{"formula": "Si", "sg": "P6_3/mmc, no. 194", "xc": "DFT (PBE)", "lowest zone-center optical phonon frequency (negative if imaginary) [1/cm]": -99.22}
{"formula": "SnGe2SeTe2", "sg": "Imm2, no. 44", "xc": "MACE-MPA-0 (machine-learned potential)", "lowest zone-center optical phonon frequency (negative if imaginary) [1/cm]": -88.60}
{"formula": "Hf2ZrGe2O10", "sg": "R3m, no. 160", "xc": "PET-OMat-S (machine-learned potential)", "lowest zone-center optical phonon frequency (negative if imaginary) [1/cm]": 46.50}
{"formula": "BSb", "case": "2D sheet", "xc": "DFT (PBEsol)", "lowest zone-center optical phonon frequency (negative if imaginary) [1/cm]": 107.9}
{"formula": "cubic ZrN", "case": "uniaxially strained by -2.4% along [001]", "xc": "DFT (PBE)", "lowest zone-center optical phonon frequency (negative if imaginary) [1/cm]": 466.0}
{"formula": "ScN", "sg": "P6_3mc, no. 186", "case": "cell parameters taken from InN", "xc": "PW91", "lowest zone-center optical phonon frequency (negative if imaginary) [1/cm]": 168.7}
{"formula": "ZnSiN2", "sg": "P3m1, no. 156", "xc": "vdW-DF-cx", "lowest zone-center optical phonon frequency (negative if imaginary) [1/cm]": 160.4}
{"formula": "FePd3B4", "sg": "Pm, no. 6", "xc": "PET-OMat-S (machine-learned potential)", "lowest zone-center optical phonon frequency (negative if imaginary) [1/cm]": 95.10}
{"formula": "YGaAl2N4", "sg": "P-42m", "xc": "PET-OMat-S (machine-learned potential)", "lowest zone-center optical phonon frequency (negative if imaginary) [1/cm]": 162.3}
{"formula": "nitratine (NaNO3)", "case": "(0001) biaxial strain, ε = +1.5%", "xc": "DFT (PBEsol)", "lowest zone-center optical phonon frequency (negative if imaginary) [1/cm]": 70.54, "average ε∞": 2.274, "direction-averaged n(0)": 1.508, "optical anisotropy Δn (ne − no)": -0.231, "measured": "unstrained NaNO3 (nitratine, R-3c): refractive index = 1.5 (at 589 nm, mean refractive index); unstrained NaNO3 (nitratite, R-3c): size of the birefringence = 0.248 (at 589 nm)"}
{"formula": "V3O2F4", "sg": "Pmn2_1, no. 31", "xc": "PET-OMat-S (machine-learned potential)", "lowest zone-center optical phonon frequency (negative if imaginary) [1/cm]": 95.15}
{"formula": "SrBaZr2O6", "sg": "I-42m, no. 121", "xc": "rigid-ion Morse (force field)", "lowest zone-center optical phonon frequency (negative if imaginary) [1/cm]": 27.81}
{"formula": "As3Sb", "sg": "Pm, no. 6", "case": "pressurized to 2 GPa", "xc": "DFT (PBEsol)", "lowest zone-center optical phonon frequency (negative if imaginary) [1/cm]": 61.61}
{"formula": "FeP", "sg": "P63/mmc", "xc": "DFT-LDA", "lowest zone-center optical phonon frequency (negative if imaginary) [1/cm]": 156.0}
{"formula": "Al3As2Sb", "sg": "P3m1, no. 156", "xc": "DFT (PBEsol)", "lowest zone-center optical phonon frequency (negative if imaginary) [1/cm]": 50.21}
{"formula": "In6N5P", "sg": "Cm, no. 8", "xc": "PET-MAD-S 1.6 (machine-learned potential)", "lowest zone-center optical phonon frequency (negative if imaginary) [1/cm]": 62.08}